Calculations on 4H-SiC (P63mc) with Sn on 1.56% of the Si sites (7.6×10²⁰ cm⁻³) (periodic array of neutral dopants, site beside 4 C (hexagonal), at the undoped r2SCAN lattice, site symmetry 3m, no spin-orbit coupling) with LAK on r²SCAN geometries (remark: not checked against measurements; another form is close in energy, and other methods may prefer it) yield an electron–dopant scattering potential (rms matrix element × cell volume) for states 1.18 Å⁻¹ apart and 0.00 eV from the band edge of 10 eV Å³.
With r²SCAN+rVV10 with HSE06 band edges, we obtain for Ir incorporated on the W sublattice in 2H-Se<sub>2</sub>W a ZPL position for electron capture by a center of charge +1 of 0.83 eV, a relaxation energy for electron capture in charge state +1 of 0.09 eV, an average phonon energy for electron capture in charge state +1 of 18 meV, a HR factor S, lower limit (e⁻ capture, charge state +1) of 5.1, a classical barrier for nonradiative electron capture in the +1 charge state of 1.53 eV and a PL FWHM (300 K, electron capture, initial charge +1) of 0.16 eV.
With ωB97M-V//ωB97X-D3(BJ), we obtain for OH⁻ loss from RuF3(OH)⁻ to form RuF3 in the gas phase (remark: not checked against measurements) a 0 K dissociation energy of 4.96 eV.
Calculations on Y on Al's site in Al3Y [P63/mmc] with r²SCAN + dilute-defect thermodynamics (remark: not checked against measurements) yield a low-T effective defect formation energy, E<sub>f</sub>^eff, for the on-stoichiometry crystal of 3.05 eV.
With HSE06, we obtain for a H interstitial defect neighboring a H interstitial defect in Ge-I (at the measured lattice, charge 0, Cs symmetry) (remark: the cell may be too small) a hydrogen–hydrogen bond distance in the defect centre (cell of 64 sites, Brillouin zone sampled at one point) of 0.758 angstrom.
Calculations on gaseous CClI (name: chloroiodomethylene) with r²SCAN-D4//ωB97X-D3(BJ) yield an adiabatic IE of 8.36 eV.
With LAK ΔSCF on r²SCAN geometries, we obtain for an In atom (with a share of the trapped electrons; neighbours O at 2.08, 2.16, 2.27 and 2.30 Å; nearest metal Ga at 2.85 Å; 1.77 Å from the defect) at an O vacancy (charge 0; the missing O was bonded to 1 In, 1 Ga and 2 Zn; nearest metals Ga at 1.7 Å, In at 1.8 Å, Zn at 1.9 Å, Zn at 2.8 Å and Zn at 2.9 Å) in amorphous In-Ga-Zn oxide (In:Ga:Zn = 5:1:6) (remark: not checked against measurements; a learned potential made the glass) an In 3d BE shift vs. mean In BE of the defect-free film of -0.78 eV.
Calculations on Al vacancy in Al2La [Fd-3m] with PBEsol + dilute-defect thermodynamics with r²SCAN vibrations (remark: the same calculation in r2SCAN missed its lab check on diffusion in compounds) yield a log10 of the equilibrium defect concentration per lattice site at 400 °C in the stoichiometric crystal of -10.7, a log10 of the equilibrium defect site fraction (per lattice site) at 400 °C, 0.2 at.% Al excess of -13.6 and a log10 of the equilibrium defect site fraction (per lattice site) at 400 °C, 0.2 at.% La excess of -7.3.
Calculations on the reaction SiH2I2 → SiH2I* + I* at a full inhibitor layer of aniline (bound by aniline → C6H6N* + ½ H2; 4.5 per nm²) on pristine TiN(100) (1.78 nm² cell) with optB88-vdW//r²SCAN+rVV10 (remark: not checked against measurements; the top may be a constrained point on the way into the layer) yield a transition-state level, with the zero of energy at the separated reactants of 0.71 eV.
With CCSD(T)//PBE0-D3(BJ), we obtain for the gas-phase reaction SnMe3(OSiH3) → SnMe3 + OSiH3 (remark: not checked against measurements) a bond dissociation enthalpy, ΔH_298 of 435.3 kJ mol⁻¹.
Calculations on Cl on O's site next to interstitial H in monoclinic ZrO2 [P21/c] (charge +2, on the O site with 3 Zr at 2.05 to 2.16 Å, atom: O with 1 H at 0.98 Å, 3 Zr at 2.25 to 2.28 Å, 2 O at 2.57 to 2.72 Å and 1 Cl at 2.64 Å, 1.0 Å from the defect) with HSE06 ΔSCF on r²SCAN geometries (remark: such values missed their lab check) yield an O 1s core-level shift relative to the same site in the perfect crystal of 2.41 eV and an O 1s binding energy minus its site-averaged value in the defect-free lattice of 2.16 eV.
With ωB97X-D3(BJ), we obtain for gaseous Si2H5 (name: disilanyl radical) a zero-point vibrational energy (ZPVE) of 1.089 eV, a lowest harmonic vibrational frequency of 135 cm-1 and an ω<sub>max</sub> (harmonic) of 2254 cm-1.